Computed values

compound; symmetry; case; theory; remark; softest optical mode frequency at q = 0 (negative if unstable) [cm⁻¹]
LaNiSc2; P4/mmm; -; DFT (r2SCAN); -; 78.54
AgPdY2; P4/mmm; +2% equibiaxial strain in (110), other strain components zero; DFT (r2SCAN); -; 70.27
MgPd5; Cmmm; +2.4% biaxial strain in the (001) plane, other dimensions held; PET-MAD-S 1.6 (machine-learned potential); -; 100.5
SrAuH3; R3m; -; DFT (LDA); doubtful: it relaxed to a cell whose proportions differ from the given one's by over 8%; 93.25